Simulation summary

[HSE06-D3(BJ) on r2SCAN+rVV10 geometries] bilayer of α-In2Se3 (fourfold side down) on α-In2Se3 (fourfold side up) in AcBbA AbBcA stacking, at -2% biaxial strain, sites lettered from the bottom, anions in capitals (remark: not checked against measurements; a layer's own planes slip at some shifts, so it may keep its form only by symmetry; sensitive to the layer spacing, which this method didn't relax): stacking energy relative to AcBbA BcCaB = 132.31 meV per unit cell